Q: What does HISS give for the (101) surface of YZr4Ru5 (space group P4/mmm) (9.6 Å film)?
A: The electronic density of states near the Fermi level (within about 0.2 eV) is 0.255 states/eV per atom.

Q: What does DFT-LDA give for Mg$_{4}$MnNi$_{7}$ (space group C222$_{1}$) (middle pair) (remark: doubtful: it includes the strain energy of another functional's geometry)?
A: The defect–defect interaction energy (negative if attractive) is 0.099 eV.

Q: What does r2SCAN meta-GGA give for a gallium dopant on a molybdenum site ($\mathrm{Ga_{Mo}}$) in MoO$_{3}$-II (1 out of 8)?
A: The net spin magnetic moment per cell is 1 μ_B and the maximum local spin moment is 0.367 μ_B.

Task: estimate the PET-OMat-S (machine-learned potential) result for AlNi$_{2}$ (space group Pnma).
Answer: enthalpy of formation -0.5 eV/atom

Task: estimate the DFT (PBEsol) result for the (11$\bar{2}$0) surface of CdHgS$_{2}$ (space group P3m1) (thickness t = 8.3 Å).
Answer: ionization potential (IP) 5.8 eV

Q: What does EAM (force field) give for Co8Ni3 (space group C2/m)?
A: The mean atomic volume is 11 Å³ per atom.

Q: What does optB86b-vdW give for neutral antisite antimony on the arsenic sublattice ($\mathrm{Sb_{As}}$) (site 2 of 3) in Al$_{6}$As$_{5}$Sb (space group R3) (48-atom cell, chemical potentials of the pure elements) (remark: doubtful: it includes the strain energy of another functional's geometry)?
A: The E$_{form}$ is 0.8 eV.

Q: What does r2SCAN meta-GGA give for a (010) film of BaSi2 (about 8 Å thick, with Ca for the outermost Ba)?
A: The work function is 3.7 eV.